Calculated properties

- ZnRu₄Cr₃ [R3̄m]: DFT-PBEsol lowest optical-branch frequency at the BZ center (negative for an imaginary mode) 98.83 cm^-1
- Cu₅Co₂ [R3̄m]: EAM (force field) lowest optical-branch frequency at the BZ center (negative for an imaginary mode) 47.66 cm^-1
- ZnPd₂MnSc₄ [R3̄m]: DFT-PBEsol lowest optical-branch frequency at the BZ center (negative for an imaginary mode) 90.98 cm^-1
- Fe₄CrV [F4̄3m]: PET-OMat-S (machine-learned potential) lowest optical-branch frequency at the BZ center (negative for an imaginary mode) 82.55 cm^-1